Within DFT-r2SCAN, TiTa6Rh [Amm2] is found to have a mean net atomic charge of Ti from Bader analysis of 1.10 e, a mean net atomic charge of Ta from Bader analysis of 0.06 e and a mean net atomic charge of Rh from Bader analysis of -1.44 e.
Within r2SCAN+rVV10, Cl4 In1 K1 Na2 [P2/m, #10] is found to have a mean net atomic charge of K from Bader analysis of 0.85 e, a mean net atomic charge of Na from Bader analysis of 0.88 e, a mean net atomic charge of In from Bader analysis of 0.76 e and a mean net atomic charge of Cl from Bader analysis of -0.84 e.